intermetallic Ta2Ti3WRu6 [Immm, #71]
functional: optB86b-vdW
calculated energy band gap: 0.00 eV

HfV3Al2C2 (hafnium vanadium aluminum carbide) [P3m1, #156]
functional: SCAN+rVV10
mean density of states in a window of roughly ±0.4 eV centred on EF: 0.501 states/eV per atom

Mg2Sc3GaO8 (magnesium scandium gallium oxide) [Cm, #8], V_Mg× (site 2 of 2), relative to the pure elements, supercell of 28 atoms
functional: DFT (PBEsol)
formation energy E_f: 8.98 eV

intermetallic TaW8 [I4/mmm, #139]
functional: DFT (r2SCAN)
unit cell dimension a: 9.545 Å
lattice parameter c: 3.180 Å

TiNb2Si5Ge [C2]
functional: DFT (PBEsol)
mean density of states in a window of roughly ±0.4 eV centred on EF: 0.295 states/eV per atom
GH: 137.5 GPa
aggregate Young's modulus Y (VRH): 325.7 GPa
highest phonon frequency at q = 0 for the cell used in the calculation: 392.6 cm-1
ΔE_mix vs. C222 TiNb2Ge6 and C222 TiNb2Si6: 9.163 meV/atom
Poisson's ratio νH in the Hill approximation: 0.184

intermetallic Y5Zn2Bi [I4/mcm, #140], Pd_Zn, site fraction 1/8
functional: PET-OMat-S (machine-learned potential)
substitutional energy: -1.07 eV

Hf3ZrS5Te3 [P3m1], neutral Te-on-S antisite (site 1 of 5), 48-atom cell, from the pure elements
functional: MACE-MPA-0 (machine-learned potential)
remark: doubtful: it includes the strain energy of another functional's geometry
formation energy E_f: 1.27 eV

zirconium diiodide, V_I× (site 2 of 2) in a sheet, 36 atoms per supercell
functional: vdW-DF2
M_tot per cell: 1 Bohr magnetons
highest spin magnetic moment among all atomic sites: 0.112 Bohr magnetons

Rh2NiZn3 [P-3m1], (10-10) surface, 7.2 Å film
functional: DFT (r2SCAN)
calculated energy band gap: 0.00 eV

Ta2Pd9Te (tantalum palladium telluride) [P4/mmm, #123], vanadium on the tantalum site, site fraction 1/4
functional: hybrid DFT (HSE06)
substitutional energy: 0.00 eV

MgRuRhSi (magnesium ruthenium rhodium silicide) [F-43m, #216], (110)-oriented surface, 12.6 Å thick layer
functional: hybrid DFT (HSE06)
work function: 4.31 eV

MgMn2Cl6 (magnesium manganese chloride) [C2/m, #12], two-dimensional structure, 1L
functional: rVV10
remark: not the ground state
magnetization M: 1.11 μB/atom